Simulation summary

formula	symmetry	system	functional	remark	result
ordered ZrSe1.5S0.5	-	two-dimensional structure, ε_biax = -3% in plane	PBEsol	-	strain energy per atom 20.10 meV atom⁻¹; average in-plane stress σ_2D (+ tensile, − compressive) -2.750 N/m
Ti3VB4	Pm	(001) in-plane biaxial strain of +2%	PET-MAD-S 1.6 (machine-learned potential)	-	strain energy per atom 10.05 meV atom⁻¹; mean in-plane stress σ_∥ (positive = tensile) 7.812 GPa
ZnTe	F-43m	+2.25% biaxial strain in the (001) plane, other dimensions held	PBE+D3	-	strain energy per atom 9.138 meV atom⁻¹; mean in-plane stress σ_∥ (positive = tensile) 2.111 GPa
Ba3Al2Si2	Immm	biaxially strained by +1% in the (001) plane, cell otherwise fixed	PET-OMAD-S (machine-learned potential)	-	strain energy per atom 1.634 meV atom⁻¹; mean in-plane stress σ_∥ (positive = tensile) 0.827 GPa
ordered Hf0.5Ti0.5Cl4	P2	uniaxial strain ε = -1.5% along [001]	PBE+D3(BJ)	-	strain energy per atom 0.262 meV atom⁻¹; longitudinal stress in uniaxial tension (+) or compression (−) -0.209 GPa
ordered CaBr1.5Cl0.5	Pm	uniaxial strain ε = -1.2% along [001]	PBEsol	-	strain energy per atom 0.262 meV atom⁻¹; longitudinal stress in uniaxial tension (+) or compression (−) -0.194 GPa
ordered Ga0.5Al0.5Sb	C2/m	(001) in-plane biaxial strain of +1%	r2SCAN	doubtful	strain energy per atom 1.735 meV atom⁻¹
ordered Ge0.75Si0.25O2	P2/m	uniaxial strain ε = -0.8% along [001]	rigid-ion Morse (force field)	-	strain energy per atom 0.623 meV atom⁻¹; longitudinal stress in uniaxial tension (+) or compression (−) -2.790 GPa
Hf3Mo3C2N4	P3m1	biaxially strained by +1.5% in the (11-20) plane, cell otherwise fixed	LDA	doubtful	strain energy per atom 11.72 meV atom⁻¹
InF3	Pm-3m	(110) in-plane biaxial strain of -2%	MACE-MPA-0+D3(BJ) (machine-learned potential)	-	strain energy per atom 5.472 meV atom⁻¹; mean in-plane stress σ_∥ (positive = tensile) -2.458 GPa
ordered Ga0.25Al0.75As	Amm2	uniaxial strain ε = +1.5% along [100]	CHGNet 0.3.0 (machine-learned potential)	-	strain energy per atom 0.331 meV atom⁻¹; longitudinal stress in uniaxial tension (+) or compression (−) 0.258 GPa
CdZn3S4	P3m1	+0.75% biaxial strain in the (10-10) plane	r2SCAN+D4	-	strain energy per atom 0.938 meV atom⁻¹; mean in-plane stress σ_∥ (positive = tensile) 0.957 GPa
CuZr	Cm	(100) in-plane biaxial strain of -1%	EAM (force field)	doubtful: it relaxed to a cell whose proportions differ from the given one's by over 8%	strain energy per atom 1.672 meV atom⁻¹; mean in-plane stress σ_∥ (positive = tensile) -1.444 GPa
ordered GeS0.25Te0.75	Pm	(001) in-plane biaxial strain of +1.5%	rev-vdW-DF2	-	strain energy per atom 3.631 meV atom⁻¹; mean in-plane stress σ_∥ (positive = tensile) 1.411 GPa
hcp Li	-	(11-20) in-plane biaxial strain of +2.4%	MEAM (force field)	-	strain energy per atom 1.738 meV atom⁻¹; mean in-plane stress σ_∥ (positive = tensile) 0.551 GPa
MoSe2	-	two-dimensional structure, uniaxially strained in-plane by -2.4%, normal to a shortest lattice vector	GFN1-xTB (tight binding)	-	strain energy per atom 4.603 meV atom⁻¹; σ_2D (uniaxial, tensile positive) -1.931 N/m
TaNb5Mo6Al4	C2	biaxially strained by +2.4% in the (001) plane, cell otherwise fixed	SevenNet-l3i5 (machine-learned potential)	-	strain energy per atom 24.66 meV atom⁻¹; mean in-plane stress σ_∥ (positive = tensile) 9.502 GPa
pre-perovskite PbTiO3	I4/m	(001) in-plane biaxial strain of +1.5%	PET-MAD-S 1.6 (machine-learned potential)	-	strain energy per atom 1.833 meV atom⁻¹; mean in-plane stress σ_∥ (positive = tensile) 1.292 GPa
Co4NiSi10	R-3m	+2.4% biaxial strain in the (10-10) plane, other dimensions held	GFN1-xTB (tight binding)	-	strain energy per atom 15.18 meV atom⁻¹; mean in-plane stress σ_∥ (positive = tensile) 6.718 GPa
MoCoAl10	R-3	(0001) in-plane biaxial strain of +2.4%	PET-OMat-S (machine-learned potential)	-	strain energy per atom 9.344 meV atom⁻¹; mean in-plane stress σ_∥ (positive = tensile) 3.866 GPa
C	Fd-3m	+1.5% biaxial strain in the (001) plane	r2SCAN+D3(BJ)-ATM	-	strain energy per atom 9.300 meV atom⁻¹; mean in-plane stress σ_∥ (positive = tensile) 17.21 GPa
ScPb2TaO6	Pmm2	-3% uniaxial strain along [100]	SevenNet-0 (machine-learned potential)	-	strain energy per atom 4.744 meV atom⁻¹; longitudinal stress in uniaxial tension (+) or compression (−) -2.646 GPa
ZrCrN2	P4/mmm	+1.5% biaxial strain in the (001) plane	PET-OMat-S (machine-learned potential)	-	strain energy per atom 6.435 meV atom⁻¹; mean in-plane stress σ_∥ (positive = tensile) 5.993 GPa
rock-salt PbTe	Fm-3m	uniaxial strain ε = +1.2% along [001]	PBE	-	strain energy per atom 1.646 meV atom⁻¹; longitudinal stress in uniaxial tension (+) or compression (−) 1.223 GPa
Nb6Zn7	R-3m	(0001) in-plane biaxial strain of -4.5%	LDA	doubtful	strain energy per atom 71.46 meV atom⁻¹
GeBi2S2Te2	-	two-dimensional structure, ε_biax = +0.5% in plane	MACE-MPA-0 (machine-learned potential)	-	strain energy per atom 0.316 meV atom⁻¹; average in-plane stress σ_2D (+ tensile, − compressive) 0.450 N/m
Ru3Co2Ga5	R-3m	biaxially strained by +3% in the (0001) plane, cell otherwise fixed	PBE	-	strain energy per atom 28.45 meV atom⁻¹; mean in-plane stress σ_∥ (positive = tensile) 11.31 GPa
BaSrZr2O6	Imm2	uniaxial strain ε = -1.2% along [001]	r2SCAN	-	strain energy per atom 1.680 meV atom⁻¹; longitudinal stress in uniaxial tension (+) or compression (−) -2.932 GPa
AlTaO4	Pbcn	biaxially strained by +1% in the (001) plane, cell otherwise fixed	PET-MAD-S 1.6 (machine-learned potential)	-	strain energy per atom 3.543 meV atom⁻¹; mean in-plane stress σ_∥ (positive = tensile) 5.563 GPa
CoAl2O4	Fd-3m	-3.6% [110] uniaxial strain, lateral dimensions fixed	PET-OMat-S (machine-learned potential)	-	strain energy per atom 13.65 meV atom⁻¹; longitudinal stress in uniaxial tension (+) or compression (−) -13.08 GPa
TiTaCu6	Pmm2	shear strain of +2.4% between the [100] and [001] directions	PET-MAD-S 1.6 (machine-learned potential)	-	strain energy per atom 0.900 meV atom⁻¹; shear stress σ_s 0.934 GPa
WMoSe4	-	sheet, +3% biaxial strain in its plane	PBEsol	-	strain energy per atom 23.30 meV atom⁻¹; average in-plane stress σ_2D (+ tensile, − compressive) 3.940 N/m